According to DFT (r2SCAN), the Cu_Mo–F_Mo pair (with F off-center) in Mo in Im-3m, cubic (separated by 3.72 Å, their lattice sites by 4.46 Å, 3 host atoms adjacent to both, 5 Mo around F, 108-site supercell) has a change in relaxation volume upon pair formation of 0.1 Å³, a max. displacement of a matrix atom of 0.10 Å, a QTAIM atomic charge q(Cu) of -0.38 e, a minimum Cu-Mo distance of 2.74 Å, an off-centre shift of copper relative to its lattice site of 0.02 Å and a QTAIM atomic charge q(F) of -0.79 e.